DFT results

r2SCAN meta-GGA gives rhombohedral Sc₈P₃OS₄ (space group R3̄m, no. 166) a number of 3d electrons per scandium atom in filled states of 1.8, a DOS-weighted average of E − E_F over occupied Sc 3d states of -3.41 eV, a number of 3p electrons per phosphorus atom in filled states of 4.0, a DOS-weighted average of E − E_F over occupied P 3p states of -3.75 eV, a number of 2p electrons per oxygen atom in filled states of 5.0 and a DOS-weighted average of E − E_F over occupied O 2p states of -5.74 eV. r2SCAN meta-GGA gives Y7Rh2S2 (space group Imm2) a number of 4d electrons per yttrium atom in filled states of 2.0, a DOS-weighted average of E − E_F over occupied Y 4d states of -1.93 eV, a number of 4d electrons per rhodium atom in filled states of 8.4, a DOS-weighted average of E − E_F over occupied Rh 4d states of -2.64 eV, a number of 3p electrons per sulfur atom in filled states of 4.7 and a DOS-weighted average of E − E_F over occupied S 3p states of -4.89 eV. r2SCAN meta-GGA predicts that monoclinic Sr₂Pd₆ZnAs (space group C2/m, no. 12) has a number of 4p electrons per arsenic atom in filled states of 3.7 and a DOS-weighted average of E − E_F over occupied As 4p states of -4.13 eV. r2SCAN+rVV10 gives Tl2USnSe4 (space group P2/m) a number of 6s electrons per thallium atom in filled states of 1.9, a normalized first moment of the occupied Tl 6s projected density of states about the VBM of -5.06 eV, a number of 6p electrons per thallium atom in filled states of 0.9, a number of 6d electrons per uranium atom in filled states of 2.4, a number of 5f electrons per uranium atom in filled states of 2.9 and a normalized first moment of the occupied U 5f projected density of states about the VBM of -0.90 eV.